Crystal  System  Functional  Remark  Net s spin on the atom (in its PAW sphere) [electrons]  Net p spin on the atom (in its PAW sphere) [electrons]
amorphous InGaZnO4  O atom (neighbours Ga at 1.83 Å (which has 4 O), Ga at 1.85 Å (3 O), Zn at 2.09 Å (5 O); 3.67 Å from the defect) at an O vacancy (charge +1; the missing O was bonded to 1 In and 3 Ga; nearest metals Ga at 2.0 Å, Ga at 2.3 Å, Ga at 2.4 Å, In at 2.5 Å and Ga at 3.7 Å)  LAK on r2SCAN geometries  a learned potential made the glass; it may ionize in a larger cell; this form is never the stable one in HSE06  0.006  0.047